Simulation summary

| compound | system | theory | remark | indium 3d initial-state chemical shift in binding energy, referenced to the perfect lattice and averaged over the 4 atoms in the lower-valued of 2 distinct sets lying 3.4 Å from the centre of the defect [eV] | average initial-state In 3d core-level shift (CLS, binding-energy scale) from pristine bulk for 2 atoms in the shell 3.4 Å from the defect center, higher in value of the shell's 2 environments [eV] | In 3d initial-state CLS (binding-energy scale, perfect-crystal reference) of one atom at a distance of 3.9 Å from the defect centre [eV] |
|---|---|---|---|---|---|---|
| cubic In₂O₃ | tungsten on the indium site (W_In), charge +3, on the In site with 6 O at 2.13 to 2.23 Å | DFT-r2SCAN | such values missed their lab check, which had only other elements | 1.15 | 1.25 | 1.03 |